First-principles data

Task: estimate the r2SCAN result for an O vacancy with added 2 H near the interface of amorphous Al2O3 on β-Ga2O3(-201) (3.1 Å into the amorphous Al2O3 from interface 1) (remark: one site in one model; shallow levels aren't counted; the passivant doesn't stay bonded at the defect; its depth differs with its charge).
Answer: most stable charge state q with Fermi level at the valence-band maximum of β-Ga$_2$O$_3$ 4 e and ground-state charge q at the n-type limit (E$_F$ = CBM) of β-Ga$_2$O$_3$ 2 e

Task: estimate the TASK result for an O vacancy with added 2 F near the interface of amorphous SiO2 on β-Ga2O3(-201) (1.0 Å into the β-Ga2O3 from interface 1) (remark: one site in one model; shallow levels aren't counted).
Answer: most stable charge state q with Fermi level at the valence-band maximum of β-Ga$_2$O$_3$ 1 e and ground-state charge q at the n-type limit (E$_F$ = CBM) of β-Ga$_2$O$_3$ 0.00 e